DFT results

| Formula | Space group | Functional | E_f [eV atom⁻¹] |
|---|---|---|---|
| Sr₃TaAs₃O | R3m | PBE | -1.33 |
| HfMnNi2Be2 | Cmmm | r2SCAN | -0.33 |
| MnV₃O(OH)₁₀·H₂O | Pc | r²SCAN+U+rVV10 | -1.58 |
| KMg₂AlS₄ | I-42m | HSEsol | -1.44 |